DFT results

Y4NbN5 (I4)
functional: r2SCAN
a: 7.523 angstrom
cell parameter along the c axis: 4.825 angstrom
calculated density: 6.306 g/cc
average nearest-neighbour interatomic distance: 2.271 angstrom
minimum interatomic distance: 2.107 angstrom

Ga3Ca5 (Fmmm)
functional: r2SCAN
a: 11.20 angstrom
lattice parameter b: 11.21 angstrom
cell parameter along the c axis: 14.85 angstrom

TiSi6C7 (Imm2), Ge-for-C substitution (GeC) (site 4 of 4), 7.14% Ge substitution
functional: HSE06
a: 3.127 angstrom
lattice parameter b: 22.77 angstrom
cell parameter along the c axis: 4.385 angstrom
⟨d_NN⟩ (dopant site, 4-fold coordination): 2.326 angstrom
volume change per atom: 4.618 %

CsCl-type PdSc, Au-for-Pd substitution (AuPd), substituted fraction x = 1/16
functional: r2SCAN
a: 3.301 angstrom
⟨d_NN⟩ (dopant site, 8-fold coordination): 2.882 angstrom
volume change per atom: 0.530 %

Sn2BaO3 (C2)
functional: PBEsol
a: 10.63 angstrom
lattice parameter b: 5.803 angstrom
cell parameter along the c axis: 8.078 angstrom

V2Nb2C3 (R3m)
functional: r2SCAN
a: 3.059 angstrom
cell parameter along the c axis: 28.92 angstrom

NpOBr (P4/nmm)
functional: rev-vdW-DF2
a: 3.986 angstrom
cell parameter along the c axis: 7.309 angstrom
calculated density: 9.523 g/cc
average nearest-neighbour interatomic distance: 2.600 angstrom
Br–neighbour distance averaged over the 17 closest atoms: 3.476 angstrom

La5AgS8 (I-4)
functional: r2SCAN
a: 8.703 angstrom
cell parameter along the c axis: 8.795 angstrom